First-principles data

Crystal, Symmetry, Case, Theory, Remark, Result
HfC, Fm-3m, "mode I cleavage on (110), separated between two adjacent mixed Hf–C layers, originally 1.64 Å apart", r2SCAN+rVV10 on r2SCAN geometries, not checked against measurements, "relaxed work of separation (both faces together, in the 1×1 cell) 8.35 J/m²; rigid work of separation (both faces together, unrelaxed) 8.99 J/m²; peak traction (in rigid separation, estimated at r2SCAN's peak opening) 52.0 GPa"
PtSi, Pnma, "mode I cleavage on (001), MnP-type, b < a < c, cleaved between atomic layers 0.98 Å apart, both faces Si-terminated", RPBE on rescaled r2SCAN geometries, "not checked against measurements; in r2SCAN the structure is unstable, or nearly so, even before it's strained", "relaxed work of separation (both faces together, in the 1×1 cell) 2.52 J/m²; rigid work of separation (both faces together, unrelaxed) 2.92 J/m²; peak traction (in rigid separation, estimated at r2SCAN's peak opening) 22.9 GPa"
Au, Fm-3m, "cleavage on the (110) plane, with a stepped cut in a cell of 2.92 × 8.25 Å", RPBE on rescaled r2SCAN geometries, not checked against measurements, "relaxed work of separation (both faces together, for the lowest structure found in r2SCAN) 1.21 J/m²"
CaO, Fm-3m, "mode I cleavage on (100), separated between two adjacent mixed Ca–O layers, originally 2.40 Å apart", PBEsol on rescaled r2SCAN geometries, not checked against measurements, "relaxed work of separation (both faces together, in the 1×1 cell) 1.455 J/m²; rigid work of separation (both faces together, unrelaxed) 1.478 J/m²; peak traction (in rigid separation, estimated at r2SCAN's peak opening) 12.0 GPa"
ZrN, Fm-3m, "mode I cleavage on (110), stepped cut, 4.59 × 6.49 Å cell", PBEsol on rescaled r2SCAN geometries, not checked against measurements; may be of another magnetic state, "relaxed work of separation (both faces together, for the lowest structure found in r2SCAN) 4.77 J/m²"
IrO2, P42/mnm, "mode I cleavage on (101), rutile structure, cleaved between atomic layers 0.99 Å apart, both surfaces O-terminated", DFT (r2SCAN), not checked against measurements, "relaxed work of separation (both faces together, in the 1×1 cell) 4.00 J/m²; rigid work of separation (both faces together, unrelaxed) 4.65 J/m²; peak traction (in rigid separation) 46.8 GPa; opening at the peak traction 0.38 Å; rigid work of separation per broken bond 1.79 eV"
Ir, Fm-3m, "cleavage along a (111) plane doped with Ti at Ir sites, Ti areal density 3.91 nm⁻², i.e. 1 per 4 in-plane primitive cells, uncharged cell, interlayer spacing 2.22 Å at the cut", DFT (r2SCAN), not checked against measurements, relaxed work of separation (both faces together) 5.31 J/m²
SnO2, P42/mnm, "mode I cleavage on (110), rutile structure, cleaved between atomic layers 0.75 Å apart, both surfaces O-terminated", DFT (r2SCAN), not checked against measurements, "relaxed work of separation (both faces together, in the 1×1 cell) 2.69 J/m²; rigid work of separation (both faces together, unrelaxed) 3.46 J/m²; peak traction (in rigid separation) 27.4 GPa; opening at the peak traction 0.45 Å; rigid work of separation per broken bond 2.33 eV"
Ti2N, P42/mnm, "mode I cleavage on (101), anti-rutile-type structure, cut between atomic planes 1.05 Å apart, with Ti outermost on both sides", r2SCAN+rVV10 on r2SCAN geometries, not checked against measurements; r2SCAN probably overstates the clean faces' magnetism, "relaxed work of separation (both faces together, in the 1×1 cell) 5.61 J/m²; rigid work of separation (both faces together, unrelaxed) 5.97 J/m²; peak traction (in rigid separation, estimated at r2SCAN's peak opening) 39.8 GPa"
FeAl, Pm-3m, "cleavage on the (111) plane, cut between atomic planes 0.82 Å apart, with Fe outermost on one side and Al on the other", r2SCAN+rVV10 on r2SCAN geometries, not checked against measurements, "relaxed work of separation (both faces together, in the 1×1 cell) 7.11 J/m²; rigid work of separation (both faces together, unrelaxed) 7.40 J/m²; peak traction (in rigid separation, estimated at r2SCAN's peak opening) 40.9 GPa"
IrSi, Pnma, "mode I cleavage on (001), MnP-type structure, axes b < a < c, with a stepped cut in a cell of 5.54 × 6.50 Å", r2SCAN+rVV10 on r2SCAN geometries, not checked against measurements; r2SCAN probably overstates the clean faces' magnetism, "relaxed work of separation (both faces together, for the lowest structure found in r2SCAN) 4.94 J/m²"
Co, P63/mmc, "cleavage along a (0001) plane doped with Ir at Co sites, Ir areal density 4.78 nm⁻², i.e. 1 per 4 in-plane primitive cells, uncharged cell, interlayer spacing 1.98 Å at the cut", r2SCAN on rescaled PBEsol geometries, not checked against measurements, relaxed work of separation (both faces together) 4.23 J/m²